DFT results

[RPBE//rev-vdW-DF2] adsorbed Si2Cl6 on the Ni-terminated δ-phase Ni2Si(100) slab (lattice parameters b < a < c) with a preadsorbed CO coverage of 3.8 nm⁻², slab area 1.05 × 10⁻¹⁴ cm² per cell (remark: the same calculation in rev-vdW-DF2 missed its lab check on clean surfaces): E_ads (negative if bound) = 0.42 eV
[r2SCAN meta-GGA] amorphous Ga-Zn mixed oxide with a molar Ga-to-Zn ratio of 5:1, O atom (bonded to 2 Ga and 1 Zn; 2.85 Å from the defect) at interstitial H (charge -1; as a hydroxyl; nearest metals Ga at 2.3 Å, Ga at 2.4 Å, Ga at 2.6 Å, Ga at 2.7 Å and Zn at 3.1 Å) (remark: not checked against measurements; a learned potential made the glass; metals trap two of the electrons; without the cell's charged background, about 0.2 eV higher per unit of positive charge; with the core hole its sign may differ): initial-state O 1s core-level binding energy shift relative to the O average in the defect-free film = -0.79 eV, ΔE_B(O 1s, initial state) with respect to the same site in the defect-free cell = -0.25 eV
[r2SCAN molecular dynamics] indium gallium zinc oxide (InGaZnO4), O primary knock-on atom (PKA), layered, ordered Ga/Zn sites, lattice constants b < a < c, 1 Ga + 3 In neighbours, 182 atoms, T = 0 K, PKA direction [1 -0.25 -0.31], 65° from the nearest bond direction, impact parameter 0.7 Å on the O atom 4.5 Å along the path, single run with E_PKA = 13.1 eV (remark: may be off, as a trajectory didn't conserve energy well; may depend on the k-points and the cell's size): PE at 28.23 fs, referenced to the perfect lattice = 9.21 eV, PE at 42.92 fs, referenced to the perfect lattice = 9.69 eV, PE at 63.68 fs, referenced to the perfect lattice = 9.30 eV, PE at 92.76 fs, referenced to the perfect lattice = 9.98 eV, PE at 139.69 fs, referenced to the perfect lattice = 9.60 eV, PE at 207.63 fs, referenced to the perfect lattice = 8.80 eV
[DD-PBE0 on HSE06 geometries] HfSiO4 (I41/amd), Mn on Hf's site, charge -1, spin 2, about C2v symmetry, nucleus: O with 1 Si at 1.63 Å, 1 Mn at 2.10 Å and 1 Hf at 2.21 Å, 2.1 Å from the atom with the most spin, mean of 2 alike (remark: the sign means little, as η is near 1): ¹⁷O C_Q = 3.56 MHz
[r2SCAN+rVV10] (111)-oriented bixbyite In2O3 with a bare surface, surface O atom (bonded to 2 In, and to Ti of the adsorbate; 0.1 Å below the adsorbate-free surface's top heavy atom) beside reacted TiCl4 (split into Cl3Ti (on In and O) and Cl (on In)), surface coverage 0.56 nm⁻² (remark: other products may be lower): length of the shortest oxygen–indium bond = 2.22 Å, largest bonded O–In distance = 2.26 Å, O(surface)-Ti(adsorbate) bond distance = 1.82 Å
[transition-state theory on PBEsol with r2SCAN+rVV10's prefactor] Mg adatom on Al(110) (remark: the same calculation in r2SCAN+rVV10 missed its lab check on barriers; the prefactor is assumed, and may be tenfold off): exchange frequency per pathway with a surface atom at 25 °C = 8.2e+07 s⁻¹, exchange frequency per pathway with a surface atom at 100 °C = 7.1e+08 s⁻¹, exchange frequency per pathway with a surface atom at 250 °C = 8.2e+09 s⁻¹, exchange frequency per pathway with a surface atom at 400 °C = 3.2e+10 s⁻¹
[HSE06 hybrid DFT] hafnium zirconium oxide (HfZrO4) (Pc, no. 7), complex of a C atom occupying an O lattice site and a Ta atom occupying a Hf lattice site, polar orthorhombic phase, Hf and Zr in alternate (001) planes, charge 0, spin 1/2, on the O site with 2 Hf and 1 Zr at a mean 2.11 Å, about C1 symmetry, nucleus: O with 1 Hf at 2.13 Å, 2 Zr at 2.15 to 2.28 Å and 1 Ta at 2.21 Å, 2.73 Å from the atom with the most spin (remark: this charge is never the stable one): ¹⁷O HFC principal value A_ii (lowest in magnitude) = -16.3 MHz, ¹⁷O A-tensor eigenvalue of intermediate magnitude = -16.4 MHz, ¹⁷O A-tensor eigenvalue of largest magnitude = -35.3 MHz, core correction A_1c to the ¹⁷O Fermi-contact hyperfine coupling = 4.66 MHz
[r2SCAN meta-GGA] amorphous mixed oxide of indium, gallium and zinc in the atomic proportions 3:2:1, O atom (bonded to 2 In and 1 Ga; to 3 In and 1 Ga without the defect; 3.31 Å from the defect) at an O vacancy with one H 2.8 Å away (charge -1; as H on metal; the missing O was bonded to 4 In; the metals nearest to the vacant site are In at 1.7 Å, In at 2.0 Å, In at 2.2 Å, In at 2.4 Å and Ga at 3.4 Å) (remark: not checked against measurements; a learned potential made the glass; it may ionize in a larger cell; metals trap two of the electrons, and in HSE06 such forms are almost never as stable as charge +1; without the cell's charged background, about 0.2 eV higher per unit of positive charge; with the core hole its sign may differ): initial-state O 1s core-level binding energy shift relative to the O average in the defect-free film = 0.07 eV, ΔE_B(O 1s, initial state) with respect to the same site in the defect-free cell = -0.22 eV